Computed values

r²SCAN predicts that cleavage through a sheet of Os on Cu sites in the (111) plane of Cu (Fm-3m) (4.52 Os per nm² or 1 per 4 primitive cells of the plane, neutral cell, cut between atomic planes 2.06 Å apart) (remark: this method missed its lab check) has a change in the relaxed work of separation per Os atom (its segregation energy from the crystal to the new surface, negative if it embrittles) of 0.50 eV and a relative change in the relaxed work of separation (from the pure crystal's) of 11.5 %.